Crystal & Space group & Theory & Average Bader volume of Y [Å³] & Average Bader volume of Sr [Å³] & Average Bader volume of In [Å³] \\
\hline
SrYIn2 & P4/mmm & DFT (r2SCAN) & 20.1 & 20.0 & 38.8 \\